Q: What does r2SCAN+rVV10 give for Ag2HgSiTe2Se2 (space group C2)?
A: The net spin moment is 0.00 μ_B/atom.

Task: estimate the r2SCAN result for Ta9Fe11Sb10 (space group P-4m2) (remark: the magnetic order is undecided).
Answer: net spin moment 0.10 μ_B/atom

Q: What does r2SCAN give for HfZr₂N (space group Cmc2₁)?
A: The net spin moment is 0.00 μ_B/atom.

Q: What does PBE0 give for BeCl₂ (beryllium dichloride) (space group I4̄3m)?
A: The net spin moment is 0.00 μ_B/atom.

Q: What does r2SCAN+U give for GaMoO₃ (space group P6₃/mmc)?
A: The net spin moment is 0.00 μ_B/atom.

Task: estimate the r2SCAN result for BaTa₂O₆ (barium metatantalate) (space group Fm3̄m).
Answer: net spin moment 0.00 μ_B/atom

Task: estimate the r2SCAN+rVV10 result for Y₃Bi₂Te₃ (space group P4/nmm).
Answer: net spin moment 0.00 μ_B/atom

Task: estimate the r2SCAN result for Be₃SiAs₂Se₂ (space group P4̄m2).
Answer: net spin moment 0.00 μ_B/atom

Task: estimate the r2SCAN+rVV10 result for CuCrS₂ (copper chromium disulfide) (space group R3m).
Answer: net spin moment 0.00 μ_B/atom

Q: What does HSE06 give for Te₃O₈ (space group C2)?
A: The net spin moment is 0.00 μ_B/atom.

Task: estimate the r2SCAN result for Be₃CoS₄ (space group P3m1).
Answer: net spin moment 0.00 μ_B/atom

Task: estimate the r2SCAN result for Ru₄Si₃ (space group I4/mmm).
Answer: net spin moment 0.00 μ_B/atom

Q: What does r2SCAN+rVV10 give for Cd₂Ge₂As₃P (space group C2)?
A: The net spin moment is 0.00 μ_B/atom.

Task: estimate the r2SCAN result for Sn₅Sb₆ (space group Cmmm).
Answer: net spin moment 0.00 μ_B/atom

Q: What does r2SCAN give for half-Heusler LuPtSb (space group F-43m)?
A: The net spin moment is 0.00 μ_B/atom.

Task: estimate the r2SCAN result for CsMoBr₄ (space group P2/m).
Answer: net spin moment 0.00 μ_B/atom